* VCrB4 (space group Immm): r2SCAN meta-GGA N(E<sub>F</sub>) 0.40 per eV per atom
* Sc<sub>8</sub>MgHf<sub>2</sub> (space group #12): r2SCAN meta-GGA Sc–Hf nearest-neighbor distance 3.11 Å, shortest Sc–Sc distance 3.18 Å, Sc–Mg nearest-neighbor distance 3.28 Å
* ScZr<sub>2</sub>GaC (space group #123): r2SCAN meta-GGA Sc-site V<sub>zz</sub> -10.8 ×10²¹ V/m², (V<sub>xx</sub> − V<sub>yy</sub>)/V<sub>zz</sub> at the Sc site 0.00, Sc quadrupolar coupling constant C<sub>Q</sub> (absolute value) 57.6 MHz, highest Sc NQR frequency 12.3 MHz, Zr-site V<sub>zz</sub> -26.5 ×10²¹ V/m², (V<sub>xx</sub> − V<sub>yy</sub>)/V<sub>zz</sub> at the Zr site 0.18
* KBe<sub>2</sub>MoF<sub>8</sub> (space group #148): r2SCAN+U net spin moment 0.2 μ_B/atom